Computed values

1. hydroxylated alpha-phase Al2O3 (0001) with 15.3 × 10¹⁴ bridging OH groups per cm², Al atom (in AlHO; bonded to O, and to 3 O of the surface) of the adsorbed product of the step (O)2AlMe* + H2O → (O)2Al(OH)* + CH4 (earlier: AlMe3 monomer binds at O-H and loses Me as CH4, then the grafted group loses Me as CH4 to another O-H), 0.73 nm⁻² coverage: HSE06 ΔSCF on r2SCAN+rVV10 geometries (remark: its lab check passed, but had no case like this; the product may have lower forms) XPS chemical shift of Al 2p3/2 from the substrate component 0.32 eV